Simulation summary

the product complex of the gas-phase ligand exchange RhCl(CO)2 + Ga(CH3)3 → Rh(CH3)(CO)2 + Ga(CH3)2Cl (singlet) was studied in ωB97X-D3(BJ), where its distance between the Rh and Cl atoms whose bond is broken in the reaction equals 2.42 Å, its Mayer bond order of the reaction's scissile Rh–Cl bond equals 0.56, its distance between the Ga and C atoms whose bond is broken in the reaction equals 3.20 Å, its Mayer bond order of the reaction's scissile Ga–C bond equals 0.03, its separation of the rhodium and carbon atoms between which the reaction forms a bond equals 2.07 Å and its Mayer bond order (MBO) of the Rh–C bond created during the reaction equals 0.92.